{"formula": "BaNi2P4(013) slab", "sg": "Fddd, no. 70", "case": "spin-paired calculation", "xc": "DFT-r2SCAN", "surface energy per unit area [J m-2]": 0.66}
{"formula": "Tm3Pt2Ga9(110) slab", "sg": "Immm, no. 71", "xc": "DFT-r2SCAN", "surface energy per unit area [J m-2]": 1.30}